First-principles data

PdAu3Sn6 [P3m1] by r2SCAN (remark: metallic, and in good metals electrons carry most of the heat) → bulk over shear modulus 4.72, longitudinal sound speed 3.27 km/s, transverse sound speed 1.33 km/s, mean sound speed 1.51 km/s, Debye temperature 156 K, minimum lattice thermal conductivity 0.40 W/(m K)
Ca<sub>2</sub>Ga<sub>2</sub>GeO<sub>7</sub> [P2<sub>1</sub>] by r2SCAN → bulk over shear modulus 2.72, longitudinal sound speed 5.80 km/s, transverse sound speed 2.88 km/s, mean sound speed 3.23 km/s, Debye temperature 405 K, minimum lattice thermal conductivity 1.1 W/(m K)
Nb3NiAl3Ge2 [P-62m] by r2SCAN (remark: metallic, and in good metals electrons carry most of the heat) → bulk over shear modulus 2.22, longitudinal sound speed 6.28 km/s, transverse sound speed 3.33 km/s, mean sound speed 3.72 km/s, Debye temperature 448 K, minimum lattice thermal conductivity 1.2 W/(m K)
CuLa<sub>4</sub>O<sub>7</sub> [C2/m] by r2SCAN → bulk over shear modulus 2.32, longitudinal sound speed 5.49 km/s, transverse sound speed 2.87 km/s, mean sound speed 3.22 km/s, Debye temperature 387 K, minimum lattice thermal conductivity 1.0 W/(m K)
NaTmGeO4 [Pnma] by r2SCAN → bulk over shear modulus 1.92, longitudinal sound speed 5.48 km/s, transverse sound speed 3.04 km/s, mean sound speed 3.38 km/s, Debye temperature 424 K, minimum lattice thermal conductivity 1.1 W/(m K)
B<sub>2</sub>InO<sub>6</sub>Y [R-3] by r2SCAN → bulk over shear modulus 2.40, longitudinal sound speed 7.22 km/s, transverse sound speed 3.74 km/s, mean sound speed 4.19 km/s, Debye temperature 557 K, minimum lattice thermal conductivity 1.6 W/(m K)
YCoPdSi2 [I-4m2] by r2SCAN (remark: metallic, and in good metals electrons carry most of the heat) → bulk over shear modulus 1.68, longitudinal sound speed 6.18 km/s, transverse sound speed 3.55 km/s, mean sound speed 3.95 km/s, Debye temperature 467 K, minimum lattice thermal conductivity 1.2 W/(m K)
AcO<sub>3</sub>PdRb [C2/m] by r2SCAN → bulk over shear modulus 1.91, longitudinal sound speed 4.11 km/s, transverse sound speed 2.28 km/s, mean sound speed 2.54 km/s, Debye temperature 290 K, minimum lattice thermal conductivity 0.71 W/(m K)
C<sub>4</sub>H<sub>13</sub>NO<sub>6</sub>P<sub>2</sub>Zn [P-1] by r2SCAN+rVV10 → bulk over shear modulus 2.35, longitudinal sound speed 4.30 km/s, transverse sound speed 2.24 km/s, mean sound speed 2.50 km/s, Debye temperature 359 K, minimum lattice thermal conductivity 1.1 W/(m K)
ruthenium diselenide (RuSe<sub>2</sub>) [Pnnm] by r2SCAN → bulk over shear modulus 1.55, longitudinal sound speed 5.80 km/s, transverse sound speed 3.42 km/s, mean sound speed 3.79 km/s, Debye temperature 427 K, minimum lattice thermal conductivity 1.0 W/(m K)
phenacite-type AsLiO<sub>4</sub>Zn by r2SCAN → bulk over shear modulus 2.89, longitudinal sound speed 5.40 km/s, transverse sound speed 2.63 km/s, mean sound speed 2.95 km/s, Debye temperature 377 K, minimum lattice thermal conductivity 1.1 W/(m K)
Au<sub>2</sub>Ca<sub>2</sub>Zn [Immm] by r2SCAN (remark: metallic, and in good metals electrons carry most of the heat) → bulk over shear modulus 2.85, longitudinal sound speed 3.42 km/s, transverse sound speed 1.67 km/s, mean sound speed 1.88 km/s, Debye temperature 197 K, minimum lattice thermal conductivity 0.47 W/(m K)
Ti3VC3 [Cmcm] by r2SCAN (remark: metallic, and in good metals electrons carry most of the heat) → bulk over shear modulus 1.48, longitudinal sound speed 9.11 km/s, transverse sound speed 5.43 km/s, mean sound speed 6.01 km/s, Debye temperature 801 K, minimum lattice thermal conductivity 2.2 W/(m K)
SSc<sub>2</sub>Sn [R3m] by r2SCAN (remark: metallic, and in good metals electrons carry most of the heat) → bulk over shear modulus 1.75, longitudinal sound speed 5.61 km/s, transverse sound speed 3.19 km/s, mean sound speed 3.55 km/s, Debye temperature 385 K, minimum lattice thermal conductivity 0.88 W/(m K)
Ba<sub>6</sub>In<sub>2</sub>O [Fm-3m] by r2SCAN (remark: metallic, and in good metals electrons carry most of the heat) → bulk over shear modulus 1.95, longitudinal sound speed 2.68 km/s, transverse sound speed 1.48 km/s, mean sound speed 1.65 km/s, Debye temperature 144 K, minimum lattice thermal conductivity 0.27 W/(m K)
UAl2 [Fd-3m] by r2SCAN (remark: metallic, and in good metals electrons carry most of the heat) → bulk over shear modulus 3.13, longitudinal sound speed 3.76 km/s, transverse sound speed 1.78 km/s, mean sound speed 2.00 km/s, Debye temperature 221 K, minimum lattice thermal conductivity 0.56 W/(m K)
CH<sub>4</sub>N<sub>6</sub> [P2<sub>1</sub>/c] by r2SCAN+rVV10 → bulk over shear modulus 2.52, longitudinal sound speed 4.26 km/s, transverse sound speed 2.17 km/s, mean sound speed 2.43 km/s, Debye temperature 349 K, minimum lattice thermal conductivity 1.1 W/(m K)
ordered BaTe<sub>0.8</sub>S<sub>0.2</sub> [Immm] by r2SCAN+rVV10 → bulk over shear modulus 1.73, longitudinal sound speed 3.49 km/s, transverse sound speed 1.99 km/s, mean sound speed 2.21 km/s, Debye temperature 191 K, minimum lattice thermal conductivity 0.35 W/(m K)
Sc6CuSb2 [P-62m] by r2SCAN (remark: metallic, and in good metals electrons carry most of the heat) → bulk over shear modulus 1.72, longitudinal sound speed 5.30 km/s, transverse sound speed 3.03 km/s, mean sound speed 3.37 km/s, Debye temperature 356 K, minimum lattice thermal conductivity 0.80 W/(m K)
NpOS [P4/nmm] by r2SCAN → bulk over shear modulus 1.95, longitudinal sound speed 4.90 km/s, transverse sound speed 2.70 km/s, mean sound speed 3.01 km/s, Debye temperature 353 K, minimum lattice thermal conductivity 0.89 W/(m K)
Sr2Ir2Ga2B [C2/m] by r2SCAN (remark: metallic, and in good metals electrons carry most of the heat) → bulk over shear modulus 1.60, longitudinal sound speed 3.51 km/s, transverse sound speed 2.05 km/s, mean sound speed 2.27 km/s, Debye temperature 245 K, minimum lattice thermal conductivity 0.56 W/(m K)
AgAsSeS [Pm] by r2SCAN → bulk over shear modulus 2.80, longitudinal sound speed 3.31 km/s, transverse sound speed 1.63 km/s, mean sound speed 1.83 km/s, Debye temperature 193 K, minimum lattice thermal conductivity 0.46 W/(m K)
RhGeSe4 [C2/m] by r2SCAN+rVV10 (remark: metallic, and in good metals electrons carry most of the heat) → bulk over shear modulus 2.34, longitudinal sound speed 3.77 km/s, transverse sound speed 1.97 km/s, mean sound speed 2.20 km/s, Debye temperature 239 K, minimum lattice thermal conductivity 0.57 W/(m K)
GaGe<sub>3</sub>Ni<sub>4</sub>Sr<sub>2</sub> [P-4m2] by r2SCAN (remark: metallic, and in good metals electrons carry most of the heat) → bulk over shear modulus 2.32, longitudinal sound speed 4.69 km/s, transverse sound speed 2.45 km/s, mean sound speed 2.75 km/s, Debye temperature 316 K, minimum lattice thermal conductivity 0.80 W/(m K)
AlSnAsO6 [P-31c] by r2SCAN → bulk over shear modulus 1.67, longitudinal sound speed 8.30 km/s, transverse sound speed 4.79 km/s, mean sound speed 5.32 km/s, Debye temperature 739 K, minimum lattice thermal conductivity 2.2 W/(m K)
Ba4GaSi3 [Pmm2] by r2SCAN (remark: metallic, and in good metals electrons carry most of the heat) → bulk over shear modulus 1.59, longitudinal sound speed 3.59 km/s, transverse sound speed 2.10 km/s, mean sound speed 2.33 km/s, Debye temperature 217 K, minimum lattice thermal conductivity 0.42 W/(m K)
Ta4NbRu5 [P4/mmm] by r2SCAN (remark: metallic, and in good metals electrons carry most of the heat) → bulk over shear modulus 3.05, longitudinal sound speed 5.11 km/s, transverse sound speed 2.44 km/s, mean sound speed 2.74 km/s, Debye temperature 325 K, minimum lattice thermal conductivity 0.88 W/(m K)
C<sub>13</sub>H<sub>16</sub>N<sub>2</sub>O<sub>2</sub>S [P-1] by r2SCAN+rVV10 → bulk over shear modulus 2.32, longitudinal sound speed 3.99 km/s, transverse sound speed 2.09 km/s, mean sound speed 2.34 km/s, Debye temperature 334 K, minimum lattice thermal conductivity 1.0 W/(m K)
Cr<sub>2</sub>NbP [Cmcm] by r2SCAN (remark: metallic, and in good metals electrons carry most of the heat) → bulk over shear modulus 1.59, longitudinal sound speed 6.35 km/s, transverse sound speed 3.71 km/s, mean sound speed 4.12 km/s, Debye temperature 510 K, minimum lattice thermal conductivity 1.3 W/(m K)
Fe<sub>3</sub>O<sub>24</sub>P<sub>6</sub>SbSr<sub>2</sub> [R3] by r2SCAN+U → bulk over shear modulus 1.21, longitudinal sound speed 5.68 km/s, transverse sound speed 3.57 km/s, mean sound speed 3.93 km/s, Debye temperature 501 K, minimum lattice thermal conductivity 1.3 W/(m K)
C<sub>6</sub>H<sub>18</sub>O<sub>8</sub>P<sub>2</sub>Zn [C2/c] by r2SCAN+rVV10 → bulk over shear modulus 2.02, longitudinal sound speed 3.93 km/s, transverse sound speed 2.15 km/s, mean sound speed 2.40 km/s, Debye temperature 342 K, minimum lattice thermal conductivity 1.1 W/(m K)
Cs2YbMgBi2 [P-4m2] by r2SCAN+rVV10 → bulk over shear modulus 2.05, longitudinal sound speed 2.30 km/s, transverse sound speed 1.25 km/s, mean sound speed 1.40 km/s, Debye temperature 121 K, minimum lattice thermal conductivity 0.23 W/(m K)